Crystal; Symmetry; System; Theory; Remark; Result
HgPbBaO2Br2; Cm; -; GGA-PBEsol; -; bulk modulus 35 GPa
Cu3TaS2Te2; Cmm2; -; r²SCAN; -; formation energy -0.5 eV per atom
chalcopyrite magnesium silicon nitride; -; +4.5% strain along [110], no Poisson relaxation; r²SCAN; -; "energy relative to the unstrained cell 20.72 meV/atom; uniaxial stress, positive in tension 13.88 GPa"
stannite SnCdCu2Te4; -; -0.8% uniaxial deformation along [001]; revPBE0; -; volume 31 Å³ per atom
Sn2GePb5; Pm; (001) plane strained biaxially by +4.5%, remaining dimensions unchanged; PET-OMat-S (machine-learned potential); -; "energy relative to the unstrained cell 30.79 meV/atom; mean in-plane stress, positive in tension 2.562 GPa"
BiHfZn; P4/nmm; -; r²SCAN; -; "density 11.25 g/cm³; mean distance to the nearest neighbour 2.895 Å; lattice constant a 4.352 Å; lattice constant c 7.059 Å; mean distance from the Zn site to its 9 nearest neighbours 2.987 Å"
SnSiO4; I-4; -1.2% uniaxial deformation along [100]; HSE; -; computed band gap 5.2 eV
CdI2-type vanadium(II) iodide; P-3m1; -1.5% uniaxial deformation along [1-100]; HSE06+D3; -; volume 33 Å³ per atom
MgCaK2As2; P-4m2; -; GGA-PBEsol; -; "shear modulus (Hill average) 15.39 GPa; Young's modulus (Hill average) 38.71 GPa; elastic constant C11 55.44 GPa; elastic constant C12 10.24 GPa; elastic constant C13 16.41 GPa"
PbRh4Mg4Si3; I4mm; -; r²SCAN; -; lowest optical phonon at the zone centre (negative if imaginary) 62.76 cm⁻¹
Al3InN3Sb; Pm; -; LDA; -; volume 16 Å³ per atom
ScPO4; P2/c; -; r²SCAN; -; computed smallest direct gap 4.368 eV
W4Zn3MgO16; P2; -; HSE; -; computed band gap 4.5 eV
Mn2IrSn; F-43m; -; PET-OMat-S (machine-learned potential); not the ground state; lowest optical phonon at the zone centre (negative if imaginary) 109.4 cm⁻¹
BeCd2SeTe2; P3m1; -; r²SCAN; -; electron effective mass 0.13 electron masses
Zn2Ni4ScYSr2; C222; -; AM05; -; volume 19 Å³ per atom